{"formula": "aqueous [Rh(C6H5N3)(H2O)5]³⁺", "case": "octahedral, singlet, ligand bound by 1 ring N, protonated at ring N; ligand, in any protonation state: benzotriazole", "xc": "B3LYP-D4/C-PCM with 12 explicit outer waters", "d_av(Rh–N_ring) [Å]": 2.005, "average Rh–O distance to the coordinated water molecules [Å]": 2.057, "hydrogen-bond number N_HB (donor: solute, acceptor: outer waters)": 11, "number of H-bonds accepted from outer-shell waters": 3}